Mn3Pt (Pm-3m), (311) surface, 4.3 Å film by PBEsol (remark: doubtful) -> surface energy σ 2.5 J m-2
tetragonal Ba2Ca2SbBiS (I4mm, #107) by r2SCAN -> average volume per atom 36 Å3/atom
trigonal MgAl23N16As8 (P3m1, #156) by OFR2 -> mean density of states in a window of roughly ±0.4 eV centred on EF 0.082 states/eV per atom
cubic ScTiIrNi(1 1 0) surface (F-43m, #216), slab thickness = 8.8 Å by LDA -> mean density of states in a window of roughly ±0.2 eV centred on EF 0.835 states/eV per atom
hexagonal HfNbN2 (P-6m2, #187), neutral Nb_Hf (site 1 of 2), 48-atom simulation cell by r2SCAN -> mean density of states in a window of roughly ±0.4 eV centred on EF 0.279 states/eV per atom
monoclinic MgZnSi2O6 (C2/c, #15), In_Zn, 1 out of 4 by PBEsol (remark: doubtful: the cell isn't fully relaxed) -> net spin magnetic moment per cell 0.780 μB, largest on-site spin moment 0.185 μB
triclinic Ge3STe2 (P1, #1) by PBEsol -> a 4.046 Å, length of lattice vector b 6.951 Å, c-axis length 11.06 Å
trigonal Mo2Al(10-11) surface (P-3m1, #164), slab thickness = 8.8 Å by r2SCAN -> mean nearest-neighbor separation 2.575 Å, film thickness measured between the outermost atomic centers 7.669 Å, closest atom–atom distance 2.426 Å
rhombohedral NdOF(11-20) surface, slab thickness = 3.9 Å by PBEsol -> electron affinity (EA) 3.0 eV
monoclinic Ag2Pt2AlGa (Pm, #6) by WC (remark: doubtful: it includes the strain energy of another functional's geometry) -> ΔE_mix vs. Pmc21 Ag4AlGa and Pmc21 Pt4AlGa -57.63 meV atom⁻¹
tetragonal Y2CrAgC (P4/mmm, #123), neutral V_Y, 30 atoms per supercell, pure elements as reference by PET-OMat-S (machine-learned potential) -> defect formation energy 3.4 eV
monoclinic ordered ZrS1.75Se0.25 (Cm, #8), ultrathin sheet, 2-layer by LDA -> valence band maximum below the vacuum level 6.4 eV
rhombohedral Mn2AuN (R-3m, #166), neutral V_Au, 28-atom simulation cell by r2SCAN -> mean density of states in a window of roughly ±0.4 eV centred on EF 0.529 states/eV per atom, DOS spin polarization near EF 12.64 %, net spin magnetic moment per cell 52.9 μB, largest on-site spin moment 3.709 μB
Hf6CN2 (P-31m), (11-20) surface, 8.3 Å film by vdW-DF3-opt2 (remark: doubtful: it includes the strain energy of another functional's geometry) -> surface energy σ 2.7 J m-2
tetragonal Sc2CuGa2 (P4/mbm, #127), neutral Ga_Cu, 30 atoms per supercell, pure elements as reference by r2SCAN -> defect formation energy -0.8 eV
Rh3CoNi12 (P4/mmm) by PBEsol -> mean density of states in a window of roughly ±0.4 eV centred on EF 1.554 states/eV per atom, DOS spin polarization near EF -42.53 %, Hill-averaged shear modulus GH 106.5 GPa, modulus of elasticity (Hill average) 277.4 GPa, C11 320.6 GPa, C12 191.7 GPa